First-principles data

Ta2NbRu3 [Pmma], (011) facet | r²SCAN | E_surf: 2.5 J/m2
Fe23O25 [P-1] | r2SCAN+U | average volume per atom: 10 Å^3/atom
SrNiO2 [Cmcm] | r2SCAN+U | compression modulus: 111 GPa
ZnBeS2 [R3m] | r²SCAN | net magnetization: 0.0 μB per atom
MgSn2As2S2 [R-3m] | HSE06+D3 | net magnetization: 0.0 μB per atom
HgNiO2 [R-3m], temperature: 300 | Boltzmann equation in PET-OMat, on a structure that the potential relaxed and DFT didn't | average lattice thermal conductivity at 300 K from the Boltzmann transport equation with a machine-learned potential: 18.85 W/m-K | largest principal value of the lattice thermal conductivity tensor at 300 K (machine learning interatomic potential, phonon BTE): 28.41 W/m-K | lowest directional lattice thermal conductivity at 300 K from the Boltzmann transport equation with a machine-learning interatomic potential: 14.07 W/m-K | max-to-min anisotropy ratio of the phonon thermal conductivity at 300 K from BTE calculations with a machine-learned force field: 2.02 | Tr(κL)/3 of the isotope-pure crystal at 300 K from the phonon Boltzmann equation with an ML interatomic potential: 19.30 W/m-K | MLIP-predicted mean relative line width of the phonon modes at 300 K from the Peierls-Boltzmann equation: 1.61 %
BaTiNb2N4 [P4/nmm], spin-orbit: if heavy | isotropic Eliashberg theory in r2SCAN | isotropic Eliashberg Tc: 3.5 K
silica [Ibam] | r²SCAN | crystal density: 2.57 g/cm3 | energy relative to competing phases: -386 meV/atom | atomization energy per atom: 6.47 eV atom⁻¹; vs experiment: SiO2 (amorphous): cohesive energy 1851.5 kJ/mol (298 K, enthalpy of atomisation from thermochemical data); SiO2 (amorphous, fused quartz): density 2200 kg/m³ (298 K)
HfNb3O6 [R-3] | r²SCAN | net magnetization: 0.0 μB per atom
ScO2 [C2/m] | r²SCAN | maximum directional lattice thermal conductivity at 300 K from the Boltzmann transport equation with r2SCAN: 26.32 W/m-K | increase in κL from natural abundance to isotopically pure at 300 K in r2SCAN: 0.1 %
YMnAsO6 [P312] | a learned potential, quasi-harmonic to first order, on a structure that the potential relaxed and DFT didn't | MLIP-predicted c-axis CTE at 300 K: 3.9 ppm/°C
LiCu2Si [Fm-3m] | r²SCAN | ΔEf: -0.2 eV atom⁻¹
hexagonal SrNiO3 [P63/mmc] | r2SCAN+U | crystal density: 5.44 g/cm3 | energy relative to competing phases: 17 meV/atom
Li8Hg2Sn [R-3m] | r²SCAN | net magnetization: 0.0 μB per atom
Be3WN4 [Pmn2_1], (010) facet | r²SCAN | IP: 6.3 eV
Rh3Ge2Sb [P6/mmm], (11-21) facet | r2SCAN+rVV10 | E_surf: 1.2 J/m2
Ge2Se3 [R-3m] | r²SCAN | principal plasma energy ratio ħω_p,mid/ħω_p,max: 1 | flat-surface solar absorptance: 53 % | −Re(ε)/Im(ε) at a wavelength of 1550 nm: 0.93 | reflectance at 1550 nm: 73 % | reflectance contrast between polarisations at 1550 nm: 31 points
LaPd3O4 [Pm-3n] | r²SCAN | ΔEf: -1.5 eV atom⁻¹
Mg3CdO4 [Pmn21] | HSE06 | calculated lowest direct bandgap: 3.86 eV | crystal density: 4.04 g/cm3 | energy relative to competing phases: 76 meV/atom
HfFe [Pm-3m] | r²SCAN | max. atomic moment: 0.85 μ_B | Js: 0.00 T | absolute spin polarisation at the Fermi level: 0.00 % | min(E_non-FM) − EFM: -10 meV per magnetic atom
Ba3Pb4Zr2O7S4 [I4/mmm] | r²SCAN | calculated VBM–CBM gap: 1.3 eV
MgZn2As2 [I41/acd] | r2SCAN+rVV10 | G: 30 GPa | Young's modulus: 78 GPa
BaLa2Th(BO3)4 [P-1], temperature: 300 | r²SCAN | lattice thermal conductivity along [001] at 300 K obtained by solving the BTE with r2SCAN force constants: 2.15 W/m-K
MgGaAlO4 [Imma], temperature: 300, grain: 20 | r²SCAN | maximum directional lattice thermal conductivity at 300 K from the Boltzmann transport equation with r2SCAN: 41.72 W/m-K | κL (avg., isotopically pure, 300 K, r2SCAN-BTE): 40.91 W/m-K | relative weight of four-phonon processes in the scattering of heat-conducting phonons at 300 K (r2SCAN Boltzmann transport): 2.2 % | phonon MFP at 50% of cumulative κL at 300 K from the Boltzmann transport equation with r2SCAN: 124.5 nm | r2SCAN phonon thermal conductivity in the a direction at 300 K from Boltzmann transport theory: 40.29 W/m-K | b-axis lattice thermal conductivity at 300 K from the Boltzmann transport equation with r2SCAN: 38.14 W/m-K
Lu5Y5Pt8Cu2Sn2Sb8 [I-4] | r²SCAN | average volume per atom: 23 Å^3/atom
BaSr2HgHf2Zr2O12 [C2], temperature: 300 | Boltzmann equation in PET-MAD, on a structure that the potential relaxed and DFT didn't | κC/(κP + κC) at 300 K (phonon BTE, ML potential): 37.69 % | 4ph share of the total scattering rate of heat-carrying phonons at 300 K (phonon BTE with an ML potential): 9.9 % | phonon mean free path at 50% cumulative lattice thermal conductivity at 300 K (BTE, machine-learning potential): 2.6 nm | aa component of the lattice thermal conductivity tensor at 300 K (phonon Boltzmann equation, ML interatomic potential): 1.79 W/m-K | b-axis lattice thermal conductivity at 300 K (machine-learned interatomic potential, phonon BTE): 1.77 W/m-K | MLIP-based BTE lattice thermal conductivity along c at 300 K: 1.70 W/m-K
MnP-type PdSn | r²SCAN | compression modulus: 108 GPa
ScWB4 [Pbam] | r²SCAN | G: 193 GPa | Young's modulus: 457 GPa
Bi2Hg4TaO4F4 [P-1], wavelength: 633, thickness: 10 | r2SCAN+rVV10, from the optical spectrum | conduction-electron plasma energy: 4.25 eV
cuprous oxide [Pn-3m] | an optimally tuned hybrid (PBE-based) | SR exact-exchange weight from optimal tuning: 26.5 % | ⟨r²⟩ − ⟨r⟩² of the Wannier function used for tuning: 0.80 Å²
Li2Ta2TeO9 [R3c] | r2SCAN, from the elastic constants | longitudinal sound velocity vl (polycrystalline average): 6.64 km/s | vt (polycrystal): 3.98 km/s | Debye temperature θD calculated from elastic constants: 596 K
Ni3PdCd2Ga2 [P4/mmm] | PBEsol | net magnetization: 0.0 μB per atom